Calculated properties

| compound | symmetry | theory | result |
|---|---|---|---|
| EuAl2Si2 | P-3m1 | r2SCAN | imaginary part of the interband dielectric function at 3 eV 22; imaginary part of the interband dielectric function at 5 eV 12 |
| Ca3Mg3Zn8 | Immm | r2SCAN | imaginary part of the interband dielectric function at 3 eV 7.6; imaginary part of the interband dielectric function at 5 eV 3.6 |
| Y2Cu4Ga3Al | P-4m2 | r2SCAN | imaginary part of the interband dielectric function at 0.5 eV 56; imaginary part of the interband dielectric function at 0.75 eV 35; imaginary part of the interband dielectric function at 1 eV 24; imaginary part of the interband dielectric function at 1.25 eV 21; imaginary part of the interband dielectric function at 1.5 eV 18; imaginary part of the interband dielectric function at 2 eV 7.3 |
| Mg-Rh-Ga compound MgRh$_2$Ga$_2$ | P4/mbm | r2SCAN | imaginary part of the interband dielectric function at 0.5 eV 47; imaginary part of the interband dielectric function at 0.75 eV 28; imaginary part of the interband dielectric function at 1 eV 22; imaginary part of the interband dielectric function at 1.25 eV 20; imaginary part of the interband dielectric function at 1.5 eV 17; imaginary part of the interband dielectric function at 2 eV 14 |
| Mg-Pd-Al compound MgPd$_5$Al$_6$ | Cmmm | r2SCAN | imaginary part of the interband dielectric function at 0.5 eV 84; imaginary part of the interband dielectric function at 0.75 eV 32; imaginary part of the interband dielectric function at 1 eV 13; imaginary part of the interband dielectric function at 1.25 eV 7.5; imaginary part of the interband dielectric function at 1.5 eV 6.3; imaginary part of the interband dielectric function at 2 eV 12 |
| Cu2Au3Al2 | Immm | r2SCAN | imaginary part of the interband dielectric function at 3 eV 11; imaginary part of the interband dielectric function at 5 eV 5.3 |
| Zn$_2$Rb$_2$SbAs | P$\bar{6}$m2 | r²SCAN+rVV10 | imaginary part of the interband dielectric function at 3 eV 9.4; imaginary part of the interband dielectric function at 5 eV 4.7 |
| Hf-Au compound Hf$_3$Au$_4$ | I4/mmm | r2SCAN | imaginary part of the interband dielectric function at 3 eV 18; imaginary part of the interband dielectric function at 5 eV 11 |